Simulation summary

At the r²SCAN+rVV10 level, a surface S atom (bonded to H and Zn; accepting an H bond from N, donating an H bond to S; 0.3 Å above the adsorbate-free surface's top heavy atom) beside reacted HNMe2 (turned into C2H8N (with H from the slab, with no bond to the surface)) on zinc-blende ZnS(110) at 1 ML H2S (one per top Zn), a third of it split into SH and H (coverage 0.82 per nm²) (remark: the surface is metastable, as it has a lower form; other products may be lower) shows a d(S–H) of 1.35 Å, a d(S–Zn) of 2.29 Å, a H···S distance of the donated hydrogen bond of 2.66 Å and a H···acceptor distance of the hydrogen bond accepted from N of 1.99 Å.
According to r²SCAN+rVV10, an S atom (bonded to H and C, and to Si of the surface) of intact adsorbed EtSH on bare Si(111), with adatoms and rest atoms (2×2) (coverage 0.65 per nm²) (remark: the real surface's full reconstruction is left out; at best metastable, as a reacted form is lower) has a d(S–H) of 1.35 Å, a d(S–C) of 1.84 Å, a d(S–Si_surf) of 2.49 Å and a height z (z = 0 at the top heavy atom of the adsorbate-free surface) of 2.5 Å.
At the r²SCAN+rVV10 level, an S atom (in SH; bonded to H, and to 2 Ga of the surface) of reacted H2S (split into SH (on Ga) and H (on O)) on bare β-Ga2O3(010) (coverage 0.73 per nm²) (remark: the surface is metastable, as it has a lower form; other products may be lower) shows a d(S–H) of 1.35 Å, a shortest S(adsorbate)–Ga(surface) bond length of 2.34 Å, a longest adsorbate–surface S–Ga bond of 2.41 Å and a height z (z = 0 at the top heavy atom of the adsorbate-free surface) of 1.6 Å.